optB88-vdW on rev-vdW-DF2 geometries gives an ordered monolayer of the thiol C6H5F9S (R-SH → RS* + H*, R = 1H,1H,2H,2H-perfluorohexyl, H* on a surface anion) on alpha-phase Al2O3 with a clean exposed (0001) plane (remark: not checked against measurements; a small difference, which magnifies errors) a ΔE per added molecule (2.04 → 2.56 molecules/nm², ΔE < 0 favorable) of -2.5 eV and a ΔE per added molecule (2.56 → 3.41 molecules/nm², ΔE < 0 favorable) of -1.5 eV.
optB88-vdW//r2SCAN+rVV10 predicts that an inhibitor layer of butanethiol (bound by BuSH → C4H9* + S* + ½ H2) on W(110) (clean surface) (1.48 nm² supercell) (remark: r2SCAN+rVV10 missed its lab check on layers' densities and losses; its electronic state is in doubt; the first product reacted further; this form may be reached only by further steps) has a reaction energy per added molecule from 2.7 to 3.4 per nm² of -2.50 eV.
rev-vdW-DF2//r2SCAN+rVV10 predicts that an inhibitor layer of methanesulfonic acid (bound by MeSO3H → CH3SO3* + ½ H2) on Mo(110) (clean surface) (1.54 nm² supercell) (remark: r2SCAN+rVV10 missed its lab check on layers' densities and losses) has a reaction energy per added molecule from 0 to 0.7 per nm² of -2.50 eV, a reaction energy per added molecule from 0.7 to 1.3 per nm² of -2.50 eV, a reaction energy per added molecule from 1.3 to 2 per nm² of -2.52 eV, a reaction energy per added molecule from 2 to 2.6 per nm² of -2.39 eV, a reaction energy per added molecule from 2.6 to 3.3 per nm² of -2.45 eV and a reaction energy per added molecule from 3.3 to 3.9 per nm² of -2.53 eV.
rev-vdW-DF2//r2SCAN+rVV10 predicts that an inhibitor layer of pyridine (bound by pyridine → pyridine*) on amorphous Ta2O5 surface with an OH density of 4.7 nm⁻² (1.27 nm² supercell) (remark: r2SCAN+rVV10 missed its lab check on layers' densities and losses; one more molecule would fit; one patch of a glass that a learned potential made; the slab has a lower form) has a reaction energy per added molecule from 0.8 to 1.6 per nm² of -1.16 eV and a reaction energy per added molecule from 1.6 to 2.4 per nm² of -0.71 eV.
r2SCAN+rVV10 on rev-vdW-DF2 geometries gives an ordered monolayer of the thiol C12H26S (R-SH → RS* + H*, R = dodecyl, H* on a surface anion) on bare GaN(10-10) surface (remark: not checked against measurements; a small difference, which magnifies errors) a ΔE per added molecule (2.43 → 3.04 molecules/nm², ΔE < 0 favorable) of -4.2 eV and a ΔE per added molecule (3.04 → 4.06 molecules/nm², ΔE < 0 favorable) of -4.0 eV.
optB88-vdW on rev-vdW-DF2 geometries gives an ordered monolayer of the carboxylic acid C3H6O2 (R-COOH → RCOO* + ½ H2, R = ethyl) on adsorbate-free Ru(0001) surface (remark: not checked against measurements; a small difference, which magnifies errors) a ΔE per added molecule (3.97 → 4.54 molecules/nm², ΔE < 0 favorable) of -2.4 eV and a ΔE per added molecule (4.54 → 5.29 molecules/nm², ΔE < 0 favorable) of -1.4 eV.
optB88-vdW//r2SCAN+rVV10 gives an inhibitor layer of bis(dimethylamino)dimethylsilane (bound by SiMe2(NMe2)2 → SiC6H17N2* + ½ H2) on Cu(111) (clean surface) (1.48 nm² supercell) (remark: r2SCAN+rVV10 missed its lab check on layers' densities and losses; this layer may not form) a reaction energy per added molecule from 0 to 0.7 per nm² of -0.05 eV and a reaction energy per added molecule from 0.7 to 1.3 per nm² of -0.10 eV.
r2SCAN+rVV10 on rev-vdW-DF2 geometries gives an ordered monolayer of the alcohol C10H5F17O (R-OH → RO* + H*, R = 1H,1H,2H,2H-perfluorodecyl, H* on a surface anion) on bare (001)-oriented monoclinic WO3 surface (remark: not checked against measurements; a small difference, which magnifies errors; at one density or more, protons moved, so the layer isn't quite the equation's product) a ΔE per added molecule (1.84 → 3.69 molecules/nm², ΔE < 0 favorable) of -2.1 eV.
optB88-vdW on rev-vdW-DF2 geometries predicts that an ordered monolayer of the carboxylic acid C19H38O2 (R-COOH → RCOO* + H*, R = octadecyl, H* on a surface anion) on clean anatase TiO2(101) surface (remark: not checked against measurements; a small difference, which magnifies errors) has a ΔE per added molecule (2.58 → 3.45 molecules/nm², ΔE < 0 favorable) of -3.5 eV and a ΔE per added molecule (3.45 → 5.17 molecules/nm², ΔE < 0 favorable) of -3.3 eV.
BEEF-vdW on rev-vdW-DF2 geometries gives an ordered monolayer of the phosphonic acid C18H39O3P (R-PO(OH)2 → RPO3* + H2, R = octadecyl) on bare TiN(100) (remark: not checked against measurements; a small difference, which magnifies errors; at one density or more, includes a rearrangement of the surface) a ΔE per added molecule (3.74 → 4.48 molecules/nm², ΔE < 0 favorable) of -2.8 eV.
ωB97M-V//r2SCAN+rVV10 predicts that an inhibitor layer of pyridine (bound by pyridine → pyridine*) on amorphous SiO2 surface with an OH density of 4.1 nm⁻² (1.45 nm² supercell) (remark: r2SCAN+rVV10 missed its lab check on layers' densities and losses; one more molecule would fit; one patch of a glass that a learned potential made; the slab has a lower form; this layer may not form) has a reaction energy per added molecule from 1.4 to 2.1 per nm² of -0.76 eV and a reaction energy per added molecule from 2.1 to 2.8 per nm² of -0.64 eV.
r2SCAN+rVV10 predicts that an inhibitor layer of trimethoxy(propyl)silane (bound by Si(nPr)(OMe)3 + H* → SiC5H13O2* + CH4O) on hydroxylated m-ZrO2(-111) surface (4.5 bridging OH/nm²) (1.33 nm² supercell) (remark: this method missed its lab check on layers' densities and losses; sensitive to the site) has a reaction energy per added molecule from 0 to 0.8 per nm² of -1.74 eV, a reaction energy per added molecule from 0.8 to 1.5 per nm² of -1.81 eV, a reaction energy per added molecule from 1.5 to 2.3 per nm² of -1.77 eV and a reaction energy per added molecule from 2.3 to 3 per nm² of 0.46 eV.
r2SCAN+rVV10 gives an inhibitor layer of (dimethylamino)trimethylsilane (bound by SiMe3(NMe2) → SiC5H14N* + ½ H2) on clean NiSi(010) (Pnma setting, b the shortest axis) (1.13 nm² supercell) (remark: this method missed its lab check on layers' densities and losses; another form might fill its gaps; the full layer is bonded otherwise than a lone molecule; the slab has a lower form) a reaction energy per added molecule from 0 to 0.9 per nm² of -1.83 eV and a reaction energy per added molecule from 0.9 to 1.8 per nm² of -0.47 eV.
RPBE//r2SCAN+rVV10 predicts that an inhibitor layer of butylphosphonic acid (bound by BuPO3H2 → PC4H10O3* + H*) on pristine C54-TiSi2(001) (1.57 nm² supercell) (remark: r2SCAN+rVV10 missed its lab check on layers' densities and losses; sensitive to the site; the slab has a lower form) has a reaction energy per added molecule from 3.8 to 4.5 per nm² of 1.82 eV.
r2SCAN+rVV10 on rev-vdW-DF2 geometries gives an ordered monolayer of the sulfonic acid C10H5F17O3S (R-SO3H → RSO3* + H*, R = 1H,1H,2H,2H-perfluorodecyl, H* on a surface anion) on bare (-111)-oriented monoclinic HfO2 surface (remark: not checked against measurements; a small difference, which magnifies errors) a ΔE per added molecule (2.29 → 3.44 molecules/nm², ΔE < 0 favorable) of -3.3 eV.
RPBE//r2SCAN+rVV10 predicts that an inhibitor layer of bis(dimethylamino)dimethylsilane (bound by SiMe2(NMe2)2 + H* → SiC4H12N* + C2H7N) on disordered RuO2 layer on Ru(0001), with 3.8 OH per nm² (a model of ruthenium's native oxide) (1.57 nm² supercell) (remark: r2SCAN+rVV10 missed its lab check on layers' densities and losses; its electronic state is in doubt; one patch of a glass that a learned potential made) has a reaction energy per added molecule from 0 to 0.6 per nm² of -0.22 eV, a reaction energy per added molecule from 0.6 to 1.3 per nm² of -0.34 eV, a reaction energy per added molecule from 1.3 to 1.9 per nm² of 0.71 eV and a reaction energy per added molecule from 1.9 to 2.5 per nm² of 1.60 eV.